First-principles data

According to HSE, a tellurium interstitial (Te_{i}) in ordered Mg0.2Cd0.8Te (I-4m2, #119) has a (2+/1+) defect level above the top of the valence band of 0.11 eV, a (2+/1+) defect level below the bottom of the conduction band of 1.75 eV, a (1+/0) defect level above the top of the valence band of 0.42 eV and a donor ionization energy (1+/0) of 1.44 eV.
According to r²SCAN, an isolated Au impurity in ditantalum silicide (Ta2Si) (I4/mcm, #140) (remark: it replaces Si) has a ΔH_sol at saturation of 0.83 eV and a volume change of 6.8 Å³ per solute atom.
According to r²SCAN, a (110)-oriented SrInF5 surface (C2/c, #15) (outermost layer F, subsurface F and Sr, from the bulk band edges) has an E_vac − E_CBM of 3.09 eV.
At the r²SCAN+rVV10 with HSE06 band edges level, substitutional iron on the cadmium site (Fe_{Cd}) in zinc blende cadmium telluride (F-43m, #216) (growth conditions giving the lowest defect formation energy) shows a midgap formation energy of 0.49 eV.